Computed values

Cd6SeS3Te2 (C2, #5) was studied in BEEF-vdW, where its me* equals 0.07 m_0.

Cd2Pb2SSe3 (P3m1) was studied in DFT (LDA) (remark: doubtful), where its me* equals 0.26 m_0.

ScAl4Sb3P2 (P1, #1) was studied in DFT (LDA), where its me* equals 0.54 m_0.

Zn6S4SeTe (P3m1, #156) was studied in DFT (r2SCAN), where its me* equals 0.17 m_0.

KNaCdS2 (I-4m2, #119) was studied in DFT-PBEsol, where its me* equals 0.23 m_0.

Within r²SCAN+rVV10, MoCdInF6 (P312, #149) (remark: doubtful: it relaxed to a cell whose proportions differ from the given one's by over 8%) is found to have a me* of 0.66 m_0.

Cd2MgS2Te (Imm2) was studied in hybrid DFT (HSE06), where its me* equals 0.18 m_0.

Within DFT-PBEsol, Ir4Sb3AsSe4 (R3) is found to have a me* of 0.34 m_0.

Within DFT-PBEsol, ordered Ba0.5Sr0.5CaGe (Pmn2_1, #31) (remark: doubtful: the gap is so narrow that the bands may be inverted) is found to have a me* of 0.18 m_0.

Within DFT (r2SCAN), KInCl4 (I4_1/a, #88) is found to have a me* of 0.60 m_0.

Within DFT (LDA), Sr3OS2 (P-3m1, #164) is found to have a me* of 0.41 m_0.

Within hybrid DFT (HSE06), Sn3Zn3Te5Se (Cm, #8) (remark: doubtful) is found to have a me* of 0.26 m_0.

Within r²SCAN+D3(BJ)-ATM, Mg3Sc2O6 (R3m, #160) is found to have a me* of 0.79 m_0.

NaAg4Cl5 (I4/mmm) was studied in MVS, where its me* equals 0.34 m_0.

Ca2MgPAs (Cmc21) was studied in TPSS, where its me* equals 0.36 m_0.

Within optPBE-vdW, ordered CrAl0.5Ga0.5S3 (Cm, #8) is found to have a me* of 1.04 m_0.